When an isolated slab with 8 metal-atom layers built from bulk ferroelectric Pca21 Hf0.5Zr0.5O2 in the (011) orientation (polar axis c, Hf and Zr in alternate planes, with 1 × (3 O replaced by 2 N) on each face per 37 Å² cell) is calculated with HSE06 on r2SCAN+rVV10 geometries (remark: not checked against measurements; includes the effect of the field from its faces' net charge; rough, as the bare film leaves this phase), the substitution energy relative to the bare film per 3 O replaced with 2 N, with NH3 as reactant and H2O as product (negative if favourable) is 4.570 eV.

When a Cl atom (in C3H7ClSi; bonded to Si; accepting an H bond from O) of the adsorbed product of the step O-Si(nPr)Cl2* + H → O-Si(nPr)Cl* + HCl (earlier: Si(nPr)Cl3 binds at O-H and loses Cl as HCl) on low-cristobalite SiO2 (101) facet terminated by single silanols at 4.9/nm² (coverage 0.61 per nm²) is calculated with r2SCAN ΔSCF on r2SCAN+rVV10 geometries (remark: not checked against measurements; the product may have lower forms), the core-level Cl 2p3/2 binding-energy shift (relative to Cl bonded to Si in gaseous Si(nPr)Cl3) is -0.71 eV, the initial-state part of the Cl 2p3/2 shift (relative to Cl bonded to Si in gaseous Si(nPr)Cl3) is 0.07 eV and the final-state (screening) part of the Cl 2p3/2 shift (relative to Cl bonded to Si in gaseous Si(nPr)Cl3) is -0.78 eV.

When ZrO2 with the monoclinic P21/c structure and dual cation substitution by La (6.25%) and Ta (6.25%) (stress-free, one quasi-random Zr28La2Ta2O64 cell) is calculated with LDA (remark: not checked against measurements), the calculated band gap E_g (counting any defect levels) is 3.5 eV.

We ran LAK on r2SCAN geometries on an O atom (bonded to 4 In at 2.18 to 2.31 Å) in amorphous In2O3 (a-In2O3) (defect-free, quenched sample 3) (remark: such values missed their lab check; a learned potential made the glass) and found that its ¹⁷O NMR quadrupolar coupling parameter C_Q is -1.79 MHz.

When a short-circuited thin-film capacitor of (001)-oriented P4mm PbTiO3 contacted by the RuO2 planes of two SrRuO3(001) electrodes (17 cation planes thick, ending in PbO, at -2% biaxial strain, cubic perovskite SrRuO3 strained to fit the film, abrupt single-domain model) is calculated with spin-polarized r2SCAN+rVV10 on geometries relaxed without spin (remark: the same calculation in HSE06 missed its lab check; sensitive to spin; carriers spilled into the film in r2SCAN+rVV10, so barriers and fields reflect a pinned band edge, not the interface), the electron SBH at the interface on the tail side of the polarization vector is 1.41 eV, the Schottky barrier for electrons Φ_Bn (P toward the contact) is -0.26 eV, the hole barrier Φ_h at the interface with negative bound polarization charge is 0.64 eV and the hole injection barrier at the electrode to which the polarization points is 2.31 eV.

We ran HSE06 on r2SCAN geometries on an In atom (neighbours O at 2.04, 2.07, 2.12 and 2.17 Å; nearest metal Zn at 2.95 Å; 2.57 Å from the defect) at an O vacancy (charge +1; the missing O was bonded to 4 In; nearest metals In at 2.0 Å, In at 2.3 Å, In at 2.4 Å, In at 2.6 Å and In at 3.7 Å) in amorphous 5:1:3 indium-gallium-zinc oxide (remark: not checked against measurements; a learned potential made the glass; it may ionize in a larger cell; this method's Ga and In couplings were 30 to 70% too small in two measured radicals; the isotropic part lacks core polarization; this form is never the stable one in HSE06) and found that its isotropic ¹¹⁵In HFCC is 66.3 MHz, its smallest-magnitude eigenvalue of the In-115 hyperfine matrix is 64.1 MHz, its principal hyperfine parameter A_ii of ¹¹⁵In (second largest in magnitude) is 64.2 MHz and its principal hyperfine parameter A_ii of ¹¹⁵In (largest in magnitude) is 70.6 MHz.

We ran PBE0-D3(BJ)//ωB97X-D3(BJ) on the gas-phase dissociative ionization e⁻ + Si(GeH3)Cl3 → Si(GeH3)Cl2⁺ + Cl + 2 e⁻ (remark: not checked against measurements) and found that its thermochemical threshold at 0 K is 11.79 eV.

When the gas-phase reaction Al(CH3CH(CH3)O)(CH3)2 + SiH(OSiH3)3 → Al(Si(OSiH3)3)(CH3CH(CH3)O)(CH3) + CH4 (second reactant: a molecular model of a hydride; surface modeled: silica) is calculated with transition-state theory with Eckart tunneling on ωB97M-V//ωB97X-D3(BJ) (remark: not checked against measurements; another of the model's groups binds in the highest saddle, which may lie too low), the log₁₀ reaction probability per collision (100 °C, high-pressure limit) is -26.9, the log₁₀ reaction probability per collision (200 °C, high-pressure limit) is -22.8, the log₁₀ reaction probability per collision (300 °C, high-pressure limit) is -20.1 and the log₁₀ reaction probability per collision (400 °C, high-pressure limit) is -18.2.

When a Zn atom (bonded to 4 O at 1.92 to 2.11 Å) in indium zinc oxide (amorphous, 1 In per 5 Zn) (defect-free, quenched sample 1) is calculated with r2SCAN with semicore states (remark: such values missed their lab check; a learned potential made the glass), the C_Q(⁶⁷Zn) is 30.3 MHz.

We ran rev-vdW-DF2 on Al(C2H5)3Cl* + Ti(CH3)Cl2* -> Al(C2H5)2Cl* + Ti(C2H5)(CH3)Cl2* on γ-TiAl(110) with Al termination (remark: this method missed its lab check) and found that its activation energy relative to the separately adsorbed reactants is 0.31 eV.

We ran RPBE + transition-state theory with a kT/h prefactor on Si dangling bond with two Si and one O back bonds near the Si(001)/SiO2 interface (1.2 Å into the Si from interface 1, total charge 0, reaction: Si• + H2S → Si-SH + H) (remark: one path at one site in one model; the bonds that change differ from those named; the released atom ends up bonded, not free; not checked against measurements) and found that its log10 of the ZPE-corrected reverse rate constant in s⁻¹ at 125 °C is 5.6 and its log10 of the ZPE-corrected reverse rate constant in s⁻¹ at 400 °C is 8.8.

When layered hexagonal (held flat) GaN with Ca on 16.7% of the cation sites and Si on 16.7% of the cation sites (stress-free, one quasi-random Ga32Ca8Si8N48 cell) is calculated with PBEsol (remark: not checked against measurements), the energy relative to the wurtzite phase is 379.1 meV per formula unit.

We ran r2SCAN+rVV10 on polar orthorhombic Hf0.5Zr0.5O2 (space group Pca2_1) with 6.25% of the cations replaced by Sc and 3.12% by W (stress-free, one quasi-random Zr15Hf14Sc2WO64 cell) (remark: not checked against measurements) and found that its average ion-clamped dielectric constant ε_∞ is 4.96.

When F in place of one Co atom 4.1 Å below the Al/Co-terminated CoAl(110) surface (F relaxes off the site) is calculated with RPBE on rescaled rev-vdW-DF2 geometries (remark: the same calculation in rev-vdW-DF2 missed its lab check on pure metals), the ΔE_sub for μ(F) = E(HF gas) − ½ E(H2 gas) and μ(Co) = E(FM solid Co) is 2.78 eV.

We ran scalar-relativistic LDA on a two-atom system of uncharged V and Hg in free space (lowest electronic state found, head-on collision, by centre-of-mass energy) (remark: not checked against measurements) and found that its distance of closest approach r_0 at E = 1 eV is 2.067 angstrom, its distance of closest approach r_0 at E = 3 eV is 1.906 angstrom, its distance of closest approach r_0 at E = 10 eV is 1.662 angstrom, its distance of closest approach r_0 at E = 30 eV is 1.406 angstrom, its distance of closest approach r_0 at E = 100 eV is 1.117 angstrom and its distance of closest approach r_0 at E = 300 eV is 0.875 angstrom.

When the tetragonal P42/nmc phase of Hf0.75Zr0.25O2 with 1.56% of the O sublattice left vacant without charge compensation (stress-free, one quasi-random Hf24Zr8O63 cell) is calculated with r2SCAN (remark: the same calculation in r2SCAN+rVV10 missed its lab check; functionals disagree widely), the direction-averaged clamped-strain static permittivity is 96.6, the smallest principal value of ε_r^S (static) is 17.3, the middle eigenvalue of the static dielectric tensor at fixed strain is 134.5 and the largest principal static relative permittivity ε^S is 137.9.

We ran BEEF-vdW on rev-vdW-DF2 geometries on an ordered monolayer of the phosphonic acid C4H11O3P (R-PO(OH)2 → RPO3H* + H*, R = butyl, H* on a surface anion) on bare m-HfO2(-111) surface (remark: this kind of calculation missed its lab check; at one density or more, a proton has passed between the heads, so the equation gives their average form; at one density or more, protons moved, so the layer isn't quite the equation's product) and found that its surface density that minimises the energy per molecule, of the two values 2.29 and 4.58 is 2.29 molecules/nm².

When gaseous Al(CH3CH(CH2)CH3)Cl2 (10 Pa in 100 Pa of N2) is calculated with unimolecular rate theory on ωB97M(2)//PBE0-D3(BJ) (remark: the same calculation in ωB97M-V missed its lab check on main-group rates), the decadic logarithm of the overall unimolecular decomposition rate by single-step reactions, in s⁻¹, at 100 °C is -5.5, the decadic logarithm of the overall unimolecular decomposition rate by single-step reactions, in s⁻¹, at 200 °C is -1.7, the decadic logarithm of the overall unimolecular decomposition rate by single-step reactions, in s⁻¹, at 300 °C is 0.8, the decadic logarithm of the overall unimolecular decomposition rate by single-step reactions, in s⁻¹, at 400 °C is 2.6 and the decomposition temperature at a total one-step unimolecular rate of 0.01 s⁻¹ is 190 °C.

When gaseous WF6(PMe3)⁺ (doublet, in loosely held pieces, cation of: hexafluoro(trimethylphosphine)tungsten) is calculated with ωB97X-D3(BJ), the zero-point vibrational energy is 3.526 eV.

We ran PBE0-D3(BJ)//ωB97X-D3(BJ) on dissociative electron ionisation of isolated TiCl2(NH2) (products: TiCl2, NH2⁺, 2 e⁻) (remark: not checked against measurements) and found that its thermochemical threshold at 0 K is 14.89 eV.

We ran r2SCAN-D4//ωB97X-D3(BJ) on gaseous BH2(OEt) (name: ethoxyborane) (remark: not checked against measurements) and found that its vertical ionization potential is 10.66 eV and its AIE is 9.70 eV.

When the reaction Rh(CH2CHCH2)* + H* → Rh* + CH3CHCH2* on Rh(211) is calculated with RPBE//rev-vdW-DF2 (remark: this method puts whole depositions too far uphill), the reaction energy with each species adsorbed separately is 0.14 eV.

We ran transition-state theory on r2SCAN+rVV10 on the reaction Ru(chd)(CO)3 → RuC9H8O3(NH2)* (in which the surface's Si-N bond parts, with what it took from the surface in brackets; Ru(chd)(CO)3 = tricarbonyl(1,3-cyclohexadiene)ruthenium) at a full inhibitor layer of butanal (bound by butanal → C4H8O*; 0.9 per nm²) on amorphous Si3N4 with 4.3 NH2 and 4.3 NH per nm² (1.16 nm² cell, gas at 10 Pa) (remark: not checked against measurements; its edge-sharing tetrahedra may be unusually reactive; one patch of a glass that a learned potential made; the product can fall back, so it assumes a further step that takes 1 s; the slab has a lower form; with estimated vibrations) and found that its base-10 logarithm of the per-site net rate in s⁻¹ at 150 °C, assuming no competing reactions is -17.3, its base-10 logarithm of the per-site net rate in s⁻¹ at 250 °C, assuming no competing reactions is -17.1 and its base-10 logarithm of the per-site net rate in s⁻¹ at 350 °C, assuming no competing reactions is -16.9.

We ran r2SCAN on C40 NbSi2 [P6222] (r2SCAN structure) and found that its ρ₀λ product along a (constant mean free path approximation) is 20.2 ×10⁻¹⁶ Ω m², its resistivity–mean free path product for transport along c, constant-λ approximation is 20.1 ×10⁻¹⁶ Ω m² and its product of bulk resistivity and electron mean free path ρ_0λ (constant λ, conductivity averaged over directions) is 20.2 ×10⁻¹⁶ Ω m².